DFT results

According to harmonic transition-state theory on RPBE//rev-vdW-DF2, the reaction C6H6* → cyclo[CCHCHCHCHCH]* + H* on Si-terminated tetragonal WSi2(112) precovered with 14.5 Si per nm² (1.24 nm² cell) (remark: the surface itself rearranges; the layer rearranges into a lower form than its reference; the search may have missed a lower arrangement of the layer) has a base-10 logarithm of the per-site reverse rate constant in s⁻¹ at 300 °C and unit coverages of -3.2.
According to r²SCAN ΔSCF, an Ag-on-Hf substitution in baddeleyite-type hafnium(IV) oxide (charge +1, atom: O with 3 Hf at 2.06 to 2.12 Å, 2.8 Å from the defect) (remark: such values missed their lab check) has an O 1s BE shift referenced to the same crystallographic site in the pristine host of -0.51 eV, an O 1s XPS chemical shift vs. the mean of all oxygen sites in the defect-free crystal of -0.27 eV, an initial-state contribution to the O 1s core-level shift relative to the same site in the perfect crystal of -0.45 eV and a final-state contribution to the O 1s core-level shift relative to the same site in the perfect crystal of -0.06 eV.
According to rev-vdW-DF2, adsorbed HF on the mixed Ru/Si-terminated (110) surface of CsCl-type RuSi with a precoverage of 12.3 F atoms per nm² (0.97 nm² cell) (remark: the surface itself rearranges; the layer rearranges into a lower form than its reference; the layer has a lower arrangement that the search missed; may include a further rebuilding of the surface) has a total net Bader charge summed over the adsorbate atoms of 0.02 e, an adsorption-induced work function shift Δφ of -0.24 eV and a highest unscaled harmonic adsorbate frequency ω_max of 3576 cm^-1.
At the rev-vdW-DF2 level, the band of the Hf-N stretch of NH2 bonded to Hf (mixed with the motion of the slab's own bonds; one mode per cell) at the reacting site after the step O-HfCl3* + NH3 → O-HfCl2(NH2)* + HCl (earlier: HfCl4 binds at O-H and loses Cl as HCl) on α-cristobalite SiO2(101) with 4.9 single silanols per nm² (1.6 nm² cell) (remark: the product may have lower forms) shows an average length of the stretching bonds of 2.066 Å.
At the DFT (PBEsol) level, AlSb (F-43m) (in tension along [111], other stresses relaxed) shows a true tensile stress at 15% strain of 10.4 GPa, a true tensile stress at 17.5% strain of 10.8 GPa, a true tensile stress at 20% strain of 10.7 GPa and a true tensile stress at 22.5% strain of 10.0 GPa.
According to DFT (PBEsol), the band of the O-H stretch of OH bonded to Ga and In (2 modes per cell) at the reacting site before the step O-H* + AlMe3 → O-AlMe2* + CH4 on amorphous InGaZnO4 with 6.9 OH per nm² (1.2 nm² cell) (remark: such values missed their lab check in r2SCAN+rVV10; one small patch, and a learned potential made the glass) has an intensity-weighted harmonic frequency ΣI_iω_i/ΣI_i of 3684 cm^-1.
According to RPBE on r²SCAN geometries, Cd diffusion via vacancies in osmium (P6_3/mmc, hexagonal) (on Os's site, paired with a vacancy of Os) (remark: the same calculation in r2SCAN missed its lab check on differences between solutes) has an intrinsic diffusion activation energy (equilibrium vacancies) of 5.43 eV and a Q at fixed vacancy concentration of 2.35 eV.
According to r2SCAN meta-GGA, an In atom (with a share of the trapped electrons; neighbours O at 2.10, 2.14 and 2.15 Å; nearest metal Zn at 2.64 Å; 2.72 Å from the defect) at interstitial H (charge -1; as a hydroxyl; nearest metals Zn at 2.2 Å, Zn at 2.4 Å, Zn at 2.5 Å, In at 2.7 Å and In at 2.7 Å) in amorphous InZnO_x (In/Zn = 1/2) (remark: a learned potential made the glass; metals trap two of the electrons, and in HSE06 such forms are almost never as stable as charge +1; includes a lasting rearrangement of the glass) has a defect-induced increase in the s-electron population of the atom's sphere of 0.15.